| Crystal | Symmetry | System | Theory | Remark | ΔE_sub [eV] |
|---|---|---|---|---|---|
| Y6As2PTe3 | P-1 | Se substituting for Te (site 2 of 2), 1 in 9 | DFT-LDA | doubtful: it includes the strain energy of another functional's geometry | -0.74 |
| tetragonal NiNb2 | I4/mcm | Zr_Nb defect, 1/16 substitution | AM05 | doubtful: it includes the strain energy of another functional's geometry | -0.17 |
| GaMo2C MAX phase | - | Ta_Mo defect, 1/16 substitution | hybrid DFT (HSE06) | - | -0.94 |
| In3AlN2As2 | Cm | Ge substituting for In (next to 1 N), 1 in 12 | PET-OMAD-S (machine-learned potential) | - | -0.45 |
| alpha-CaF2 | - | Ti_Ca defect, 1/16 substitution | DFT (PBEsol) | - | 3.96 |
| epsilon-Fe2N-type W2C | - | Au_W defect, 1/18 substitution | PET-MAD-S 1.6 (machine-learned potential) | - | 3.17 |
| orthorhombic ZnMg4Sr | Pmma | Ag_Mg defect (next to 6 Mg, 4 Sr and 2 Zn), 1/16 substitution | DFT (PBEsol) | - | -0.04 |
| Sr3V2O8 | R-3m | Ti substituting for V, 1 in 4 | DFT (r2SCAN) | - | 1.80 |
| D022 Al3V | I4/mmm | Re_Al defect (site 2 of 2), 1/27 substitution | PET-OMAD-S (machine-learned potential) | - | 0.84 |
| triclinic BiAu5S4 | P-1 | P_S defect (2-fold site), 1/12 substitution | DFT (r2SCAN) | - | 0.70 |
| orthorhombic RhNb | Pmma | Hf_Nb defect (site 2 of 2), 1/12 substitution | PET-MAD-S 1.6 (machine-learned potential) | - | -0.64 |
| monoclinic SnGe9Si2 | Cm | As_Ge defect (site 4 of 9), 1/27 substitution | AM05 | doubtful: it includes the strain energy of another functional's geometry | 0.47 |
| monoclinic Zn4Ca3 | C2/m | Li_Zn defect (8-fold site), 1/20 substitution | DFT (r2SCAN) | - | 0.56 |
| pyrite-type SnO2 | - | As_O defect, 1/16 substitution | MACE-MPA-0 (machine-learned potential) | - | 6.49 |
| Na2RuF6 | P-31m | Rb substituting for Na, 1 in 6 | DFT (PBEsol) | - | 0.23 |
| orthorhombic Pd5V3 | Cmmm | Ti_V defect (next to 8 Pd and 4 V), 1/12 substitution | r²SCAN+D3(BJ)-ATM | - | -0.54 |